[r2SCAN+rVV10 with HSE06 band edges] Ga2TeS2 in I41md, Te-on-Ga antisite defect, defect formation energy minimized over growth conditions (remark: further charges may be stable): formation energy with Fermi level at valence band top (charge -3) = 7.65 eV